First-principles data

According to r2SCAN, a (100)-oriented NbNi₃ surface (Pmmn) (8.5 Å thin film) has a work function of 4.77 eV.